{"formula": "MgIrRhAl", "sg": "F-43m", "case": "+2% biaxial strain in the (001) plane", "xc": "HSE06", "calculated band gap [eV]": 0.00}
{"formula": "Ga4Si2TeSe", "sg": "I-4", "case": "at 2 GPa", "xc": "WC", "calculated band gap [eV]": 0.64}
{"formula": "Pb2Se3", "sg": "R-3c", "case": "+0.5% biaxial strain in the (0001) plane", "xc": "HSE06", "calculated band gap [eV]": 0.00}
{"formula": "ordered CdSe0.5S0.25Te0.25", "sg": "P1", "case": "P1 order with 80% unlike pairs", "xc": "SCAN", "calculated band gap [eV]": 0.92}
{"formula": "AlNbO4", "sg": "P21212", "case": "-0.5% biaxial strain in the (100) plane", "xc": "DSH", "calculated band gap [eV]": 4.55}
{"formula": "NbSn4S6Se4", "sg": "P3m1", "xc": "rVV10", "calculated band gap [eV]": 0.00}
{"formula": "C6H18Cr2N12", "sg": "R-3", "case": "at 4 GPa", "xc": "PBEsol+SOC", "calculated band gap [eV]": 1.12}
{"formula": "CoAuCuBi3", "sg": "P-3m1", "case": "at 6 GPa", "xc": "LDA", "calculated band gap [eV]": 0.00}